* a vacancy of Mo in free-standing monolayer 2H-MoS2: r2SCAN+rVV10 stable charge state at midgap Fermi level 0.00 e
* an adatom of Au on free-standing monolayer WS2 (2H) under 4% biaxial tension: r2SCAN+rVV10 stable charge state at midgap Fermi level 0.00 e
* cobalt atom replacing selenium in a free-standing 2H-WSe2 monolayer: r2SCAN+rVV10 stable charge state at midgap Fermi level 0.00 e